Calculated properties

| compound | symmetry | case | method | remark | computed smallest valence-to-conduction band gap at the same k-point [eV] | expt. |
|---|---|---|---|---|---|---|
| HfSi₅N₈ | I4̄ | -0.8% strain applied along the [001] axis | PBE0@PBE | - | 5.597 | - |
| lanthanum hafnium oxide La₄Hf₃O₁₂ | R3̄ | in the La₄Ti₃O₁₂ lattice | TPSS | - | 4.573 | - |
| GaAl2BN4 | Pm | - | HSE06@PBE | - | 4.499 | - |
| gallium telluride GaTe | - | two-dimensional crystal | PBEsol | - | 1.974 | - |
| Ag₂PbSbI | P3m1 | in the Ag₂PbAsI lattice | r2SCAN+rVV10 | - | 1.036 | - |
| calcium scandium niobium oxide Ca₂ScNbO₆ | P4/mmm | - | PW91 | - | 1.368 | - |
| tetragonal WO3 | P4/ncc | - | HSE06@PBE | - | 2.387 | WO3 (P21/c): smallest direct gap 3.5 eV (direct optical gap, photoelectrochemical) |
| Zn₂Hg₂S₃Se | Pmm2 | +1.6% strain along [100], no Poisson relaxation | HSE06@PBE | - | 1.108 | - |
| magnesium cadmium sulfide MgCdS₂ | R3̄m | under 4 GPa | PBE+D3(BJ) | - | 1.666 | - |
| Zn₃S₂Se | P3m1 | under biaxial strain of +2.4% in the (112̄0) plane | HSE06@PBE | - | 2.099 | - |
| α-Rh₂O₃ | - | under biaxial strain of -0.8% in the (0001) plane | HSE06@PBE | - | 2.156 | unstrained Rh2O3 (III, Pbca): band gap 1.2 eV |
| zirconium platinum sulfide ZrPtS₄ | P2/m | +2.4% strain applied along the [010] axis | HSE06@PBE | doubtful: the step to a band edge, which was taken from another method's bands, may not hold here | 1.705 | - |